DFT results

Task: estimate the r2SCAN, harmonic result for rhombohedral Hf8 N16 Nd1 Sc7 (space group No. 166) (element: Nd).
Answer: single-axis r.m.s. atomic displacement √⟨u²⟩ of Nd at T = 298 K (r2SCAN meta-GGA) 0.048 Å